Computed values

Formula & Symmetry & System & Functional & Result \\
\hline
Mg$_4$Pt$_3$ & R$\bar{3}$m, no. 166 & Au$_{\mathrm{Pt}}$ center (14-fold site), sublattice concentration 1/12 & r2SCAN & lattice constant a 4.461 Å; lattice constant c 21.34 Å; mean distance from the doped site to its 14 nearest neighbours 2.922 Å; change in volume per atom 0.742 % \\
MgCdS$_2$ & Pmmn, no. 59 & (010) slab, 15.9 Å thick & LDA & ionization potential 5.52 eV \\